DFT results

formula & space group & method & result \\
\hline
AgPSe3F6 & C2/m & r²SCAN+rVV10 & m$_{e}$* along b 1.6 m0; electron effective mass at 12° from [101] 1.8 m0; electron effective mass at 19° from [10−1] 4.7 m0 \\
monoclinic Cu$_{2}$NiGeO$_{4}$ & P2/m, no. 10 & r²SCAN+U & m$_{e}$* (⊥ ab) 0.48 m0; m$_{e}$* along b 0.61 m0; effective electron mass in the a direction 0.72 m0 \\
orthorhombic Li$_{4}$SnSe$_{4}$ & Pnma, no. 62 & r²SCAN & m$_{e}$* along b 0.40 m0; c-axis electron effective mass 1.6 m0; effective electron mass in the a direction 2.5 m0 \\
monoclinic Y$_{3}$Ag$_{4}$MnS$_{8}$ & C2/m, no. 12 & r²SCAN & m$_{e}$* along b 0.24 m0; electron effective mass at 5° from the c axis 0.42 m0; effective mass of electrons at an angle of 5° to the normal of the (100) plane 1.6 m0 \\
SrMg3TiN4 & I41/a & r²SCAN & m$_{e}$* in the ab plane 0.67 m0; c-axis electron effective mass 3.1 m0 \\
C12H14N10O & P-1 & r²SCAN+rVV10 & effective mass of electrons at an angle of 2° to the crystallographic b axis 1.7 m0; electron effective mass at 8° from [10−1] 9.1 m0; electron effective mass at 26° from [111] 16 m0 \\
GaLaBa$_{2}$S$_{5}$ & No. 2 & r²SCAN+rVV10 & effective mass of electrons at an angle of 4° to the crystallographic b axis 0.47 m0; effective mass of electrons at an angle of 12° to the normal of the (100) plane 0.65 m0; electron effective mass at 8° from the normal to the ab plane 1.6 m0 \\
rhombohedral RbLaPo$_{2}$ & R-3m, no. 166 & r²SCAN+rVV10 & m$_{e}$* in the ab plane 0.54 m0; c-axis electron effective mass 0.71 m0 \\